r²SCAN+rVV10 run on CoNiGa2 [Fm-3m, #225] finished: theoretical density = 9.03 g/cm3, energy above the lowest-energy combination of other phases = 25 meV per atom, E_coh per atom = 4.29 eV/atom, density of states at the Fermi level = 0.23 per eV per atom
r²SCAN with the gap of HSE06, with independent particles run on TaNb2VIr4Ge4 [Pmm2, #25], gap: HSE06 finished: thickness for OD 3 at 193 nm = 33 nm, refractive index n of the film at 193 nm = 2.29, Im(ñ) of the film at 193 nm = 3.07